First-principles data

decomposition of adsorbed CCHCHCCCHCC to adsorbed CCHCHCCCHC and adsorbed atomic carbon on the Ir(211) surface was studied in r²SCAN+rVV10//rev-vdW-DF2 (remark: the same calculation in rev-vdW-DF2 missed its lab check), where its activation barrier from the adsorbed reactant equals 1.42 eV.
Within RPBE//rev-vdW-DF2, Al(CH₃)₂Cl₂(ads) → Al(CH₃)Cl₂(ads) + CH₃(ads) on mixed-terminated (Al/Sc) Al₃Sc(111) (remark: a lower path, on which other bonds change too, may exist; only an estimate, as no saddle converged) is found to have an activation barrier from the adsorbed reactant of 1.20 eV.
the reaction Ru(cyclo[C(CHCH3)CHCHCHCH])(EtCp)* → Ru(EtCp)* + cyclo[C(CHCH3)CHCHCHCH]* on Ru(0001) was studied in r²SCAN+rVV10//rev-vdW-DF2 (remark: the same calculation in rev-vdW-DF2 missed its lab check), where its activation barrier from the adsorbed reactant equals 0.13 eV.
the formation of NH₂NH* and H* from N₂H₄* on the Mo(110) slab with Cp preadsorbed at a surface density of 1.7 nm⁻² (1.75 nm² cell) was studied in RPBE//rev-vdW-DF2, where its activation barrier from the adsorbed reactant equals 0.57 eV and its reverse activation barrier from the separately adsorbed products equals 1.64 eV.
the reaction Si3H8* → SiH3SiH2SiH2* + H* on Si-terminated NbSi2(10-12) was studied in RPBE//rev-vdW-DF2 (remark: it probably has a faster way to split), where its activation barrier from the adsorbed reactant equals 0.04 eV and its energy of the transition state relative to the gas-phase reactant equals -0.12 eV.
Within optB88-vdW//rev-vdW-DF2, the decomposition of CHCHCHCCCH* to CHCHCHCC* + CH* on the Si-terminated (101̄1) facet of hexagonal-phase MoSi₂ (remark: the same calculation in rev-vdW-DF2 missed its lab check) is found to have an activation barrier from the adsorbed reactant of 1.49 eV.
Within optB88-vdW//rev-vdW-DF2, the reaction AlH3(N(CH3)3)* → AlH2(N(CH3)3)* + H* on Al-terminated RuAl(100) precovered with 2.5 acac per nm² (1.61 nm² cell, acac: acetylacetonate) (remark: the same calculation in rev-vdW-DF2 missed its lab check on clean surfaces' barriers) is found to have an activation barrier from the adsorbed reactant of 1.05 eV and an energy of the transition state relative to the gas-phase reactant of -0.82 eV.
Within RPBE//rev-vdW-DF2, SiH₂OH* → SiHOH* + H* on the Si-terminated Mo₅Si₃(110) surface is found to have an activation barrier from the adsorbed reactant of 0.55 eV.
cyclo[CH₂CH₂CH₂CHCH]* -> cyclo[CH₂CH₂CHCHCH]* + H* on Si-terminated Mo₃Si(110) was studied in r²SCAN+rVV10//rev-vdW-DF2 (remark: the same calculation in rev-vdW-DF2 missed its lab check), where its activation barrier from the adsorbed reactant equals 0.82 eV and its energy of the transition state relative to the gas-phase reactant equals -0.09 eV.
Within RPBE//rev-vdW-DF2, CH₃NC(CH₃)NC(ads) → CH₃CNCH₃(ads) + CN(ads) on mixed-terminated (Al/Rh) RhAl(110) is found to have an activation barrier from the adsorbed reactant of 1.27 eV.
the reaction Al(acac)(CH3)* → Al(CH3)* + acac* on Rh(211) (acac: acetylacetonate) was studied in optB88-vdW//rev-vdW-DF2 (remark: the same calculation in rev-vdW-DF2 missed its lab check; DFT didn't follow the whole path), where its activation barrier from the adsorbed reactant equals 1.22 eV.
Within r²SCAN+rVV10//rev-vdW-DF2, the reaction SiH3CH3* → CH3* + SiH3* on Si-terminated C54-TiSi2(111) (remark: the same calculation in rev-vdW-DF2 missed its lab check) is found to have an activation barrier from the adsorbed reactant of 0.81 eV and an energy of the transition state relative to the gas-phase reactant of 0.36 eV.
*W(OH)Cl₄ → *WOCl₄ + *H on t-WSi₂(112) (tetragonal phase, Si-terminated) was studied in optB88-vdW//rev-vdW-DF2 (remark: the same calculation in rev-vdW-DF2 missed its lab check; the surface itself rearranges; only an estimate, as no saddle converged), where its activation barrier from the adsorbed reactant equals 0.92 eV.
Within optB88-vdW//rev-vdW-DF2, Cl loss from SiBrCl₂* to give SiBrCl* and Cl* on the Si-terminated (210) facet of TiSi (axis convention b < c < a) (remark: the same calculation in rev-vdW-DF2 missed its lab check) is found to have an activation barrier from the adsorbed reactant of 0.12 eV.
the reaction EtCpH* → (EtCp)* + H* on Si-terminated NiSi2(111) (EtCpH: 1-ethylcyclopentadiene) was studied in r²SCAN+rVV10//rev-vdW-DF2 (remark: the same calculation in rev-vdW-DF2 missed its lab check), where its activation barrier from the adsorbed reactant equals 1.11 eV and its energy of the transition state relative to the gas-phase reactant equals -0.52 eV.
the reaction Cu(Me-amd)* → Cu(CH3NC(CH3)NCH2)* + H* on Al-terminated θ-CuAl2(001) (Me-amd: N,N'-dimethylacetamidinate) was studied in rev-vdW-DF2 (remark: this method missed its lab check; the surface itself rearranges), where its activation barrier from the adsorbed reactant equals 0.68 eV and its energy of the transition state relative to the gas-phase reactant equals -3.74 eV.